Computed values

With PBEsol, we obtain for interstitial W (W_i) diffusion in 4H-silicon carbide (path: the lowest for long-range travel within one plane, charge 0) (remark: a rival form or path lies close; not checked against measurements) a migration volume (positive if pressure raises the barrier) of 5.8 Å³, a slope of the migration barrier with tensile biaxial strain in the (001) plane of 83 meV/%, a slope of the migration barrier with tensile strain under uniaxial stress along [100] (minimum over orientations) of -18 meV/% and a slope of the migration barrier with tensile strain under uniaxial stress along [100] (maximum over orientations) of 104 meV/%.